formula, case, functional, remark, reactant adsorption energy (negative if bound) [eV]
α-cristobalite SiO2(101) with 4.9 single silanols per nm², "reaction O-Zr(NMe2)3* + O3 → O-Zr(NMe2)2(NMeCH2-OOOH)* (oxidant's insertion; following O-H* + Zr(NMe2)4 → O-Zr(NMe2)3* + HNMe2; the grafted Zr is bonded to one O and one OH of the surface), 1.63 nm² cell", HSE06-D3(BJ)//r²SCAN+rVV10, not checked against measurements; an electron probably moves on adsorption; its electronic state is in doubt; the starting surface has a lower form; the surface has already gained unpaired spins, -1.65